According to TASK, N on O's site with added H near the interface of amorphous SiO2 on amorphous InGaZnO4 (1.1 Å into the amorphous InGaZnO4 from interface 2) (remark: one site in one model; one charge is only metastable; the glass itself may hold the carrier; the same calculation in HSE06 missed its lab check) has a trap energy E_T − E_V for the +1/0 transition, with respect to the a-InGaZnO₄ valence band of -0.72 eV.